First-principles data

At the r2SCAN on r2SCAN+rVV10 geometries level, reacted MeCHO (inserted into a surface Si-O bond) on amorphous SiO2 with a surface fluorine density of 4.1 nm⁻² (0.69 nm⁻² coverage) (remark: one small patch, and a learned potential made the glass; the surface is metastable, as it has a lower form; other products may be lower) shows a ΔVL on adsorption with respect to the adsorbate-free substrate of -0.27 eV.